DFT results

At the DFT (r2SCAN) level, BaPd2Al (space group Pmmn) shows a mean Bader basin volume (Ba) of 28.9 Å³, a mean Bader basin volume (Pd) of 27.3 Å³ and a mean Bader basin volume (Al) of 12.2 Å³.
At the r2SCAN+rVV10 level, GaUI6 (space group No. 12) shows a mean Bader basin volume (Ga) of 18.9 Å³, a mean Bader basin volume (U) of 21.3 Å³ and a mean Bader basin volume (I) of 47.7 Å³.
According to r2SCAN+rVV10, Cs2H2Te (space group No. 15) has a mean Bader basin volume (Cs) of 42.5 Å³, a mean Bader basin volume (H) of 11.2 Å³ and a mean Bader basin volume (Te) of 63.9 Å³.
At the DFT (r2SCAN) level, Ba2Zn4SnSi3 (space group No. 99) shows a mean Bader basin volume (Ba) of 25.3 Å³, a mean Bader basin volume (Zn) of 17.2 Å³, a mean Bader basin volume (Sn) of 28.5 Å³ and a mean Bader basin volume (Si) of 23.3 Å³.
According to DFT (r2SCAN), CaZr5N6 (space group No. 12) has a mean Bader basin volume (Ca) of 10.3 Å³, a mean Bader basin volume (Zr) of 11.6 Å³ and a mean Bader basin volume (N) of 13.3 Å³.
At the DFT (r2SCAN) level, YZr3Al8 (space group No. 156) shows a mean Bader basin volume (Y) of 15.9 Å³, a mean Bader basin volume (Zr) of 17.8 Å³ and a mean Bader basin volume (Al) of 18.6 Å³.
According to DFT (r2SCAN), Mg3VN3 (space group No. 63) has a mean Bader basin volume (Mg) of 5.3 Å³, a mean Bader basin volume (V) of 15.4 Å³ and a mean Bader basin volume (N) of 17.3 Å³.
According to DFT (r2SCAN), AuZnGa4 (space group No. 16) has a mean Bader basin volume (Au) of 22.8 Å³, a mean Bader basin volume (Zn) of 14.3 Å³ and a mean Bader basin volume (Ga) of 16.9 Å³.
According to r2SCAN+rVV10, Fr3P (space group No. 194) has a mean Bader basin volume (Fr) of 47.1 Å³ and a mean Bader basin volume (P) of 50.6 Å³.
According to DFT (r2SCAN), YRh5P2 (space group Immm) has a mean Bader basin volume (Y) of 14.6 Å³, a mean Bader basin volume (Rh) of 16.1 Å³ and a mean Bader basin volume (P) of 13.0 Å³.
At the DFT (r2SCAN) level, MgPdIn4 (space group No. 140) shows a mean Bader basin volume (Mg) of 6.9 Å³, a mean Bader basin volume (Pd) of 23.7 Å³ and a mean Bader basin volume (In) of 25.7 Å³.
At the DFT (r2SCAN) level, SrTa4S8 (space group No. 12) shows a mean Bader basin volume (Sr) of 21.0 Å³, a mean Bader basin volume (Ta) of 12.7 Å³ and a mean Bader basin volume (S) of 27.5 Å³.
According to DFT (r2SCAN), SrAu3Al3 (space group P21/m) has a mean Bader basin volume (Sr) of 20.1 Å³, a mean Bader basin volume (Au) of 32.6 Å³ and a mean Bader basin volume (Al) of 9.5 Å³.
According to DFT (r2SCAN), Ba4PdSn (space group No. 15) has a mean Bader basin volume (Ba) of 39.9 Å³, a mean Bader basin volume (Pd) of 41.3 Å³ and a mean Bader basin volume (Sn) of 64.6 Å³.
According to DFT (r2SCAN), CaAg8Ga4 (space group I4/mmm) has a mean Bader basin volume (Ca) of 14.3 Å³, a mean Bader basin volume (Ag) of 19.3 Å³ and a mean Bader basin volume (Ga) of 15.8 Å³.
At the DFT (r2SCAN) level, Nb12IrSn3 (space group No. 47) shows a mean Bader basin volume (Nb) of 16.7 Å³, a mean Bader basin volume (Ir) of 23.8 Å³ and a mean Bader basin volume (Sn) of 22.2 Å³.
At the DFT (r2SCAN) level, TlHCO2 (space group Pnna) shows a mean Bader basin volume (Tl) of 32.0 Å³, a mean Bader basin volume (H) of 6.8 Å³, a mean Bader basin volume (C) of 6.3 Å³ and a mean Bader basin volume (O) of 16.4 Å³.
According to r2SCAN+rVV10, Cs2ThI4Br2 (space group No. 12) has a mean Bader basin volume (Cs) of 40.9 Å³, a mean Bader basin volume (Th) of 22.1 Å³, a mean Bader basin volume (I) of 52.1 Å³ and a mean Bader basin volume (Br) of 41.5 Å³.
At the r2SCAN+U+rVV10 level, TlCuNpBr6 (space group No. 163) shows a mean Bader basin volume (Tl) of 32.2 Å³, a mean Bader basin volume (Cu) of 13.4 Å³, a mean Bader basin volume (Np) of 19.6 Å³ and a mean Bader basin volume (Br) of 38.0 Å³.
According to r2SCAN+rVV10, La5GaBi2 (space group No. 55) has a mean Bader basin volume (La) of 28.5 Å³, a mean Bader basin volume (Ga) of 36.7 Å³ and a mean Bader basin volume (Bi) of 44.1 Å³.
According to DFT (r2SCAN), ScZr2AlN (space group No. 123) has a mean Bader basin volume (Sc) of 11.4 Å³, a mean Bader basin volume (Zr) of 17.1 Å³, a mean Bader basin volume (Al) of 28.6 Å³ and a mean Bader basin volume (N) of 12.7 Å³.
At the r2SCAN+rVV10 level, CeAg2SnBr8 (space group No. 10) shows a mean Bader basin volume (Ag) of 19.9 Å³, a mean Bader basin volume (Ce) of 20.4 Å³, a mean Bader basin volume (Sn) of 20.4 Å³ and a mean Bader basin volume (Br) of 36.3 Å³.
According to DFT (r2SCAN), Zr3S4 (space group No. 2) has a mean Bader basin volume (Zr) of 13.5 Å³ and a mean Bader basin volume (S) of 24.7 Å³.
At the r2SCAN+U level, tetragonal Ba2CoSi2O7 shows a mean Bader basin volume (Ba) of 24.4 Å³, a mean Bader basin volume (Co) of 12.2 Å³, a mean Bader basin volume (Si) of 2.9 Å³ and a mean Bader basin volume (O) of 16.6 Å³.
According to DFT (r2SCAN), PdAgZn3 (space group No. 11) has a mean Bader basin volume (Pd) of 17.8 Å³, a mean Bader basin volume (Ag) of 16.9 Å³ and a mean Bader basin volume (Zn) of 12.6 Å³.
According to DFT (r2SCAN), LiNb3O8 (space group No. 8) has a mean Bader basin volume (Li) of 3.2 Å³, a mean Bader basin volume (Nb) of 9.5 Å³ and a mean Bader basin volume (O) of 15.6 Å³.
According to DFT (r2SCAN), Y2Pd6P (space group No. 225) has a mean Bader basin volume (Y) of 14.5 Å³, a mean Bader basin volume (Pd) of 19.3 Å³ and a mean Bader basin volume (P) of 12.6 Å³.
At the DFT (r2SCAN) level, AgNbO3 (space group R3c) shows a mean Bader basin volume (Ag) of 16.6 Å³, a mean Bader basin volume (Nb) of 9.0 Å³ and a mean Bader basin volume (O) of 11.9 Å³.
At the DFT (r2SCAN) level, MnNi4Cu3 (space group No. 13) shows a mean Bader basin volume (Mn) of 10.4 Å³, a mean Bader basin volume (Ni) of 11.3 Å³ and a mean Bader basin volume (Cu) of 11.3 Å³.
At the DFT (r2SCAN) level, Sc4Rh5Ga (space group No. 123) shows a mean Bader basin volume (Sc) of 9.9 Å³, a mean Bader basin volume (Rh) of 21.4 Å³ and a mean Bader basin volume (Ga) of 12.3 Å³.
According to r2SCAN+rVV10, Rb3BiBr6 (space group No. 62) has a mean Bader basin volume (Rb) of 29.0 Å³, a mean Bader basin volume (Bi) of 21.7 Å³ and a mean Bader basin volume (Br) of 41.7 Å³.
At the DFT (r2SCAN) level, CaMgSnO4 (space group No. 74) shows a mean Bader basin volume (Ca) of 13.3 Å³, a mean Bader basin volume (Mg) of 4.9 Å³, a mean Bader basin volume (Sn) of 10.2 Å³ and a mean Bader basin volume (O) of 15.8 Å³.